## RbZnHTe [No. 11]
r2SCAN results
calculated VBM–CBM gap: 2.38 eV

## NbBe3 [No. 166]
r2SCAN+rVV10 results
mass per unit volume: 4.75 g/cm³
decomposition energy ΔEd (compound minus competing phases): -41 meV per atom
atomization energy per atom: 4.86 eV per atom
DOS at the Fermi level: 0.29 per eV per atom
expt.: density = 4.726 g/cm³ (X-ray density)

## Cs12HfSiTe2F16 [R-3m]
HSE06 results
calculated VBM–CBM gap: 3.16 eV

## SrNiIn4 (1 1 2) surface [No. 63], non-spin-polarized
r2SCAN results
work function Φ: 3.73 eV

## Ca6Te2O13 [No. 1]
r2SCAN results
shear modulus: 50 GPa
Young's modulus E: 128 GPa

## BN2S2OF7 [P21/m]
r2SCAN results
high-frequency dielectric constant ε∞ (r2SCAN): 2.12

## HgAsP [No. 160]
r2SCAN+rVV10 results
calculated VBM–CBM gap: 0.58 eV

## Li8Sr3Ca3CuP3N12 [P21]
an estimate of Ce³⁺'s light (r2SCAN+U ΔSCF and a learned potential's force constants) results
estimated Stokes shift of the Ce³⁺ emission: 0.42 eV
estimated bandwidth of each component of the Ce³⁺ emission doublet at 300 K: 277 meV

## Sr3Sc2O5Te [P4/mmm]
the study of doping limits (r2SCAN+rVV10, against HSE06's band edges) results
p-type doping limit above the VBM: -0.22 eV
n-type doping limit (E_CBM − EF): 0.28 eV

## Li2MoTe2 (10-14) surface [No. 167]
r2SCAN+rVV10 results
surface formation energy: 0.31 J m-2

## Sr3CuSbTe2 [No. 194], neutral tellurium monovacancy, Te-rich chemical potentials
r2SCAN+rVV10 results
E_f: 4.53 eV

## Li2AgAs [No. 63]
HSE06 results
calculated VBM–CBM gap: 0.47 eV

## Ba2SrIn2O6 [No. 139], non-spin-polarized
HSE06 results
heat of formation: -2.23 eV per atom

## Cu3SbSe4 (0 0 1) surface [No. 121]
r2SCAN+rVV10 results
work function Φ: 4.95 eV

## B4As3P [No. 31]
r2SCAN+rVV10 results
shear modulus: 148 GPa
Young's modulus E: 334 GPa

## Pt12Ge5 (1 1 2) surface [No. 87]
r2SCAN results
surface formation energy: 1.26 J m-2

## CuB2O4 [P21/c]
r2SCAN results
calculated VBM–CBM gap: 1.77 eV
expt.: CuB2O4 (I-42d): optical gap = 3.8 eV (onset of charge-transfer absorption; weaker crystal-field absorption at 1.35-2.5 eV)

## AuScO2 [No. 194]
r2SCAN results
shear modulus: 44 GPa
Young's modulus E: 121 GPa

## BiZnAsO6 [P-31c], (0001) surface
r2SCAN results
work function Φ: 6.25 eV

## Nb2CSe2 [No. 166]
r2SCAN+rVV10 results
mass per unit volume: 6.86 g/cm³
decomposition energy ΔEd (compound minus competing phases): 45 meV per atom
atomization energy per atom: 6.22 eV per atom
DOS at the Fermi level: 0.15 per eV per atom

## Tc3Ge [No. 136]
PBEsol results
cell volume per atom: 13.8 Å³ per atom

## Sr7Sc16CrSe32 [No. 2]
HSEsol results
cell volume per atom: 25.9 Å³ per atom

## ZnIn2(P2S6)2 [No. 13]
r2SCAN+rVV10 results
mass per unit volume: 3.22 g/cm³
decomposition energy ΔEd (compound minus competing phases): 1 meV per atom
atomization energy per atom: 3.56 eV per atom

## LiB6C [Amm2]
r2SCAN results
cell volume per atom: 7.4 Å³ per atom

## Ti4Au2Al3 [I4/mmm]
r2SCAN results
remark: the magnetic order is undecided
magnetization M: 0.00 Bohr magnetons per atom

## Li4Sr2YAlSiN6 [No. 8]
an estimate of Ce³⁺'s light (r2SCAN+U ΔSCF and a learned potential's force constants, scaled to measurement) results
estimated Ce³⁺ 5d→4f emission energy: 1.90 eV

## Lu2AgZn (3 3 1) surface [No. 225]
r2SCAN results
work function Φ: 3.42 eV

## GaAl3P4 [Pmn21]
r2SCAN+rVV10 results
heat of formation: -0.66 eV per atom

## TaCo4Ga3 (0 1 0) surface [No. 59]
r2SCAN results
surface formation energy: 1.98 J m-2

## CaMg3O4 [Cmmm]
r2SCAN results
magnetization M: 0.00 Bohr magnetons per atom

## GeMoO5 [P2/c]
r2SCAN+U+rVV10 results
shear modulus: 52 GPa
Young's modulus E: 119 GPa

## ilmenite-type NiMnO3, ion: Cu, by: interstitial, directions: 1
HSE06 (on a learned potential's structures, which DFT didn't relax again where its forces were small, with any size correction from that potential's own relaxations, and in HSE06's lattice) results
lowest barrier to long-range interstitial Cu migration with the HSE06 hybrid functional: 2.28 eV